Simulation summary

crystal; space group; case; theory; peak thermoelectric power factor per relaxation time at 300 K [×10¹⁰ W/(m K² s)]; peak thermoelectric power factor per relaxation time at 600 K [×10¹⁰ W/(m K² s)]; peak thermoelectric power factor per relaxation time at 900 K [×10¹⁰ W/(m K² s)]
Ba₂O₃Zn; C2/c, #15; holes; HSE06 with spin–orbit coupling; 14; 20; 21
CdCu₂O₄; I4₁/amd, #141; conduction-band electrons; HSE06 with spin–orbit coupling; 18; 46; 77